{"formula": "monoclinic ZrO2", "sg": "P21/c, monoclinic", "case": "complex of a tantalum dopant on a zirconium site and a gallium dopant on a zirconium site, charge +1, spin 1/2, about C1 symmetry, nucleus: Zr with 7 O at 2.04 to 2.30 Å, 2.3 Å from the atom with the most spin", "xc": "PBEsol on HSE06 geometries", "remark": "a lower, rearranged state exists; the isotropic part lacks core polarization", "anisotropic component (A∥ − A_iso)/2 of the ⁹¹Zr hyperfine tensor [MHz]": 0.39}
{"formula": "HfZrO4", "sg": "Pc", "case": "Si on Hf's site next to interstitial O, polar orthorhombic phase, Hf and Zr in alternate (001) planes, charge +1, spin 1/2, about C1 symmetry, nucleus: Zr with 7 O at 2.03 to 2.31 Å, 2.91 Å from the atom with the most spin", "xc": "hybrid DFT (HSE06)", "remark": "this charge is never the stable one; the isotropic part lacks core polarization", "anisotropic component (A∥ − A_iso)/2 of the ⁹¹Zr hyperfine tensor [MHz]": -1.79}